When a neutral Sn vacancy (V_Sn) in K₂H₆SnO₆ (R3̄) (60-atom host supercell, chemical potentials taken from the elemental phases) is calculated with DFT (LDA) (remark: doubtful: it includes the strain energy of another functional's geometry), the formation energy is 8.31 eV.

When neutral antisite Sc on the Mg sublattice (Sc_Mg) (next to 4 Mg and 4 Zn) in Mg₂ScZn (F4̄3m) (32-atom host supercell, chemical potentials taken from the elemental phases) is calculated with MACE-MPA-0 (machine-learned potential), the formation energy is -0.04 eV.

We ran DFT-PBEsol on a neutral Cu vacancy (site 2 of 4) in Au3Cu4InSn8 (P3m1) (48-atom cell, from the pure elements) and found that its formation energy is 0.33 eV.

We ran DFT (r2SCAN) on the neutral H interstitial (Hᵢ) in Ba₂Rh (P3̄m1) (36-atom host supercell, Rh-rich regime) and found that its formation energy is -0.83 eV.

We ran DFT-PBEsol on a neutral Al vacancy (V_Al) in Ti₂Mn₂Ir₂ZnAl (P4̄m2) (32-atom host supercell, chemical potentials taken from the elemental phases) and found that its formation energy is 3.75 eV.

We ran DFT (r2SCAN) on neutral antisite Pt on the Hf sublattice (Pt_Hf) in Hf₂V₃Pt (R3̄m) (24-atom host supercell, chemical potentials taken from the elemental phases) and found that its formation energy is 0.51 eV.

When a neutral Ti vacancy (site 2 of 2) in Ti3CrN4 (R-3m) (32-atom cell, from the pure elements) is calculated with DFT (r2SCAN) (remark: doubtful), the formation energy is 3.36 eV.

We ran PET-OMat-S (machine-learned potential) on a neutral Hf vacancy in LaHfRh2 (P4/mmm) (32-atom cell, from the pure elements) and found that its formation energy is 3.55 eV.

When the neutral K self-interstitial (Kᵢ) in RbKZnGe (Amm2) (32-atom host supercell, chemical potentials taken from the elemental phases) is calculated with PET-OMat-S (machine-learned potential), the formation energy is 1.27 eV.

When a neutral Ce vacancy (V_Ce) in CeNiAs (P6̄m2) (24-atom host supercell, chemical potentials taken from the elemental phases) is calculated with DFT (r2SCAN) (remark: doubtful), the formation energy is 4.14 eV.

When a neutral S vacancy (V_S) (site 4 of 4) in ordered W₀.₂₅Mo₀.₇₅S₂ (P6̄m2) (48-atom host supercell, chemical potentials taken from the elemental phases) is calculated with r2SCAN+D3(BJ), the formation energy is 3.37 eV.

When a neutral Ge vacancy (V_Ge) (site 9 of 14) in ordered Sn₀.₀₆₂₅Ge₀.₈₇₅Si₀.₀₆₂₅ (R3m) (48-atom host supercell, chemical potentials taken from the elemental phases) is calculated with hybrid DFT (HSE06) (remark: doubtful: it includes the strain energy of another functional's geometry), the formation energy is 2.90 eV.